Computed values

Compound	Space group	System	Theory	Result
rhombohedral Ga4 Li2 Pt1 Rh1	No. 166	(0001) plane strained biaxially by +2%, remaining dimensions unchanged	r²SCAN	calculated band gap 0.0 eV
trigonal Mo4 O17 Tl1 V2	No. 164	-	PBE+U	largest spin moment on one atom 0.530 μB
monoclinic Co1 Ge2 Pd3 Si2	No. 6	-	GGA-PBE	density of states within about 0.2 eV of the Fermi level 0.299 states/eV per atom
orthorhombic Ge2 Nb3 Si2 Zr1	No. 25	under 12 GPa pressure	GGA-PBE	density of states within about 0.2 eV of the Fermi level 0.493 states/eV per atom